Simulation summary

| formula | symmetry | case | theory | remark | surface energy [J/m²] |
|---|---|---|---|---|---|
| LiGeBiTe3 | P3m1, No. 156 | (11-20) surface plane, 6.4 Å film | LAK | doubtful: it includes the strain energy of another functional's geometry | 0.31 |
| BaMgPtGe2 | I-4m2 | (100) surface, 6.6 Å film | HSE03 | doubtful: it includes the strain energy of another functional's geometry | 0.85 |
| VW | P4/nmm, No. 129 | (100) surface plane, 9.2 Å film | GGA-PBEsol | - | 3.74 |
| Co4Cu | I4/m, No. 87 | (100) surface plane, 8.2 Å film | HSE | doubtful: it includes the strain energy of another functional's geometry | 1.70 |
| La2Pt3NiIn2 | P3m1, No. 156 | (11-20) surface plane, 11.4 Å film | HSE | doubtful: it includes the strain energy of another functional's geometry | 1.11 |
| NbW3 | Fm-3m, No. 225 | (110) surface plane, 9.0 Å film | r²SCAN+SOC | - | 3.26 |
| TiNiP | Pnma, No. 62 | (001) surface plane, 13.7 Å film | GGA-PBEsol | - | 2.50 |
| BaIr2GaSn | P4/nmm, No. 129 | (100) surface plane, 6.6 Å film | r²SCAN | - | 1.01 |
| ordered GaP0.2As0.8 | I-4m2, No. 119 | (100) surface plane, 4.0 Å film | SevenNet-l3i5 (machine-learned potential) | - | 0.48 |
| TiCoAs | Pnma, No. 62 | (010) surface plane, 5.5 Å film | SevenNet-l3i5 (machine-learned potential) | - | 1.74 |
| YIrGe | Pnma, No. 62 | (110) surface plane, 7.2 Å film | r²SCAN | - | 1.80 |
| Heusler GdAu2In | - | (110) surface plane, 9.8 Å film | GGA-PBEsol | - | 1.06 |
| ReB2-type RuB2 | P63/mmc | (10-10) surface, 10.0 Å film | WC | doubtful: it includes the strain energy of another functional's geometry | 2.68 |
| Pb3CdSnTe5 | Cm, No. 8 | (010) surface plane, 9.0 Å film | HISS | doubtful: it includes the strain energy of another functional's geometry | 0.17 |
| SrPtGa3 | Cmcm, No. 63 | (100) surface plane, 12.6 Å film | HSE | doubtful: it includes the strain energy of another functional's geometry | 1.16 |
| CrIr3 | Pm-3m | (311) surface, 3.4 Å film | r²SCAN | doubtful | 3.02 |
| KTlCl4 | I41/a, No. 88 | (101) surface plane, 12.6 Å film | r²SCAN | - | 0.14 |
| IrBiS | Pca21 | (100) surface, 12.3 Å film | HISS+SOC | doubtful: it includes the strain energy of another functional's geometry | 1.08 |
| MgTi3O6 | R-3 | (11-20) surface, 5.2 Å film | LDA | doubtful: it includes the strain energy of another functional's geometry | 1.52 |
| La2LuScO6 | P3m1, No. 156 | (11-20) surface plane, 7.4 Å film | SevenNet-l3i5+D3(BJ) (machine-learned potential) | - | 1.06 |
| Ca3SnSe4 | P4/mmm, No. 123 | (110) surface plane, 14.7 Å film | HSE | - | 0.35 |
| La2AlSi | Amm2, No. 38 | (010) surface plane, 6.7 Å film | PBEsol+SOC | - | 1.22 |
| Ni4Al | I4/m, No. 87 | (001) surface plane, 3.5 Å film | EAM (force field) | - | 2.16 |
| Mg4Rh3Cu | I4/mmm, No. 139 | (100) surface plane, 10.9 Å film | SevenNet-0 (machine-learned potential) | - | 1.37 |
| ordered SrS0.2Se0.8 | I4/mmm, No. 139 | (100) surface plane, 8.7 Å film | r²SCAN | - | 0.81 |
| Ta2MoN3 | Pmc21, No. 26 | (110) surface plane, 8.2 Å film | r²SCAN+SOC | doubtful: it includes the strain energy of another functional's geometry | 2.32 |
| Pd4AuZn5 | P4/mmm, No. 123 | (110) surface plane, 4.1 Å film | GGA-PBEsol | - | 1.47 |
| Sr2InSn | Fm-3m, No. 225 | (110) surface plane, 8.5 Å film | r²SCAN | - | 0.55 |
| Mg2CuAs2O8 | P-1, No. 2 | (001) surface plane, 6.2 Å film | SevenNet-l3i5 (machine-learned potential) | - | 0.33 |
| Zr3Fe | Cmcm | (100) surface, 6.5 Å film | MACE-MPA-0 (machine-learned potential) | - | 1.78 |
| YZrCo2 | P4/mmm, No. 123 | (110) surface plane, 6.8 Å film | HSE | doubtful: it includes the strain energy of another functional's geometry | 1.67 |
| Sc2ZrAl6 | P6/mmm, No. 191 | (10-10) surface plane, 13.3 Å film | r²SCAN | - | 1.35 |